Compound  Functional  Equilibrium interfacial distance d0 [Å]
Ni(001) on TiO2(001) (anatase structure)  r2SCAN+rVV10  1.59
silver (001) on baddeleyite-type zirconia (111)  r2SCAN+rVV10  2.04
tungsten (110) on tantalum(V) nitride (110)  r2SCAN+rVV10  1.63
copper (111) on hafnium silicate (100)  r2SCAN+rVV10  1.92
palladium (001) on baddeleyite-type zirconia (−111)  r2SCAN+rVV10  1.57
palladium (111) on scandium oxide (110)  r2SCAN+rVV10  1.96
CuAu (101) on indium tantalate (−111)  r2SCAN+rVV10  1.79
palladium (001) on zinc gallate (001)  r2SCAN+rVV10  1.54